Simulation summary

| crystal | case | functional | remark | W 4f binding energy shift with respect to the pristine bulk [eV] |
|---|---|---|---|---|
| 2H-tungsten diselenide | Re_W, 2H polytype, at the measured lattice, charge +1, atom: W with 6 Se at 2.52 to 2.53 Å, 3.3 Å from the defect | PBEsol ΔSCF on r2SCAN geometries | such values missed their lab check, which had only other elements | 0.43 |